Within HSE06 hybrid DFT, CdMn2SnCl8 [P2/m] is found to have a computed direct band gap of 3.84 eV and a computed SOC-corrected band gap of 3.67 eV.